Task: estimate the PBEsol result for ZnCd2STe2 (space group C222, no. 21).
Answer: lowest zone-centre optic mode frequency (negative when imaginary) 24.78 1/cm

Q: What does r²SCAN give for MnFe2Si (space group Fm-3m, no. 225)?
A: The lowest zone-centre optic mode frequency (negative when imaginary) is 236.9 1/cm.

Q: What does PBEsol give for Fr4BiAsSb4 (space group Fmm2, no. 42)?
A: The lowest zone-centre optic mode frequency (negative when imaginary) is 12.62 1/cm.

Task: estimate the GAM result for PbCdSe2 (space group P4/nmm, no. 129).
Answer: lowest zone-centre optic mode frequency (negative when imaginary) -66.31 1/cm